Compound	Space group	System	Functional	abs(ΔE_RPA) vs. the ZrBeSi-type phase [meV atom⁻¹]
cubic NaCaSb	F-43m	type: ZrBeSi	derived from the RPA on a second structure type (on r²SCAN's orbitals)	6